gaseous Fe(CO)2(thf), name: dicarbonyl(tetrahydrofuran)iron
functional: ωB97M-V//ωB97X-D3(BJ)
remark: not checked against measurements; spin-contaminated; a ground state's spin is unsure
adiabatic electron affinity: 0.17 eV

gaseous TaOF, name: fluorooxotantalum
functional: PBE0-D3(BJ)//ωB97X-D3(BJ)
remark: not checked against measurements; lacks much of the ion's spin-orbit lowering
adiabatic electron affinity: 1.59 eV